DFT results

Compound, Method, Remark, "Vacancy-mediated migration barrier of substitutional In on Ru sites along [1-210], as an In–vacancy pair [eV]", "Vacancy-mediated migration barrier of substitutional In on Ru sites along [10-1-2], as an In–vacancy pair [eV]"
indium diffusion along the (10-11)[1-210] symmetric tilt grain boundary in hexagonal close-packed ruthenium, r2SCAN, this method missed its lab check, 2.26, 2.99